[optB88-vdW//rev-vdW-DF2] Ir(C2H4)Cp adsorbed on Ir(211) precovered with 4.4 CO per nm², cell cross-section 1.82 nm^2 (remark: the same calculation in rev-vdW-DF2 missed its lab check on clean surfaces): formation energy w.r.t. Ir(s) + CH4(g) + H2(g) = 5.41 eV
[RPBE//rev-vdW-DF2] OOH(ad) on a Mo(110) slab preloaded with 2.3 C5H4Et groups per nm², cell cross-section 1.75 nm^2 (remark: the same calculation in rev-vdW-DF2 missed its lab check on clean surfaces; includes a transfer of charge that depends on the cell, and is probably overstated; an adsorbed state may be short-lived; only a state on top of the layer, and a chemisorbed one may have been missed): reaction energy of formation from gaseous H2O and gaseous H2 = 4.67 eV
[HISS] O interstitial in low-density amorphous InGaZnO4 (5.53 g/cm³), site hosting a peroxide anion at net defect charge 0, cation–O distances 1.87 Å (Ga) and 1.95 Å (Zn) for one atom, 1.96 and 2.19 Å (both Zn) for the other, electron chemical potential at the CBM, ½O2 reference state (remark: a learned potential made the glass; not checked against measurements, and a related check on crystals missed; a single hole may be bound too weakly; one site in one model): formation energy of the defect in the -1 charge state = -0.71 eV
[r2SCAN+rVV10//rev-vdW-DF2] adsorbed SiClI on Co/Si-terminated CoSi2(110) (remark: the same calculation in rev-vdW-DF2 missed its lab check): formation energy relative to HCl(g), SiH4(g), HI(g) and H2(g) = -2.79 eV
[DFT-HSE06] C_Si near the nitrided SiO2/4H-SiC(11-20) interface, 3.7 Å into the 4H-SiC from interface 1, at a site bonded to 4 C, Fermi level at the VBM of 4H-SiC, against graphite and Si (remark: one site in one model; not checked against measurements): formation energy, charge state +1 = 4.02 eV, formation energy, charge state 0 = 4.13 eV, formation energy, charge state -1 = 7.31 eV, formation energy, charge state -2 = 10.70 eV
[DFT-HSE06] interstitial O near the interface of amorphous HfO2 on amorphous Al2O3, 3.2 Å into the amorphous HfO2 from interface 2, bonded to 1 Al + 1 Hf + 1 O at charge +2, bonded to 1 Al + 2 Hf at charge -2, Fermi level at the VBM of amorphous HfO2, against O2 molecules (remark: one site in one model; not checked against measurements): formation energy, charge state +1 = -0.44 eV, formation energy, charge state 0 = 0.80 eV, formation energy, charge state -1 = 3.18 eV
[HISS] missing As atom near the interface of an Al2O3 film on In0.5Ga0.5As(110), 3.1 Å into the In0.5Ga0.5As from interface 1, the upper (110) face of In0.5Ga0.5As against Al2O3, at a site bonded to 2 Ga + 2 In, Fermi level at the VBM of In0.5Ga0.5As, against grey As (remark: one site in one model; includes a wider rearrangement of the stack; not converged with the cell's size; not checked against measurements): formation energy, charge state -1 = 3.07 eV, formation energy, charge state -2 = 4.38 eV, formation energy, charge state -3 = 5.55 eV
[DFT-r2SCAN] an O vacancy near the interface of GeO2 on Ge(001), 0.9 Å into the amorphous GeO2 from interface 2, at a site bonded to 2 Ge, Fermi level at the VBM of Ge, against O2 molecules (remark: one site in one model; not checked against measurements): formation energy, charge state +1 = 5.09 eV, formation energy, charge state 0 = 3.19 eV, formation energy, charge state -1 = 4.73 eV, formation energy, charge state -2 = 5.14 eV
[optB88-vdW//rev-vdW-DF2] N(CH3)2 on C-precovered (6.2 C/nm²) Ru/Si-terminated CsCl-type RuSi(110), cell cross-section 0.97 nm^2 (remark: the same calculation in rev-vdW-DF2 missed its lab check on clean surfaces; the surface itself rearranges; may include a further rebuilding of the surface): formation energy (gas-phase references: CH4, NH3, H2) = 0.24 eV, E_ads − E_ads(clean surface), positive if weaker = -1.15 eV
[optB88-vdW//rev-vdW-DF2] CHCHCHCHCHCH adsorbed on Rh(100) (remark: the same calculation in rev-vdW-DF2 missed its lab check): reaction energy of formation from gaseous CH4 and gaseous H2 = 4.34 eV
[r2SCAN+rVV10//rev-vdW-DF2] CH3N(CH2)NH/Pt(111) (remark: the same calculation in rev-vdW-DF2 missed its lab check): formation energy (gas-phase references: CH4, NH3, H2) = 2.58 eV
[HISS] a-InGaZnO (In:Ga:Zn = 1:4:1) with one O atom replaced by F, on a threefold O site with Ga neighbors at 1.81, 1.93 and 1.94 Å in the pristine host, Fermi energy at the conduction band edge, with respect to ½F2 and ½O2 (remark: a learned potential made the glass; not checked against measurements; one site in one model): formation energy of the defect in the +1 charge state = 0.04 eV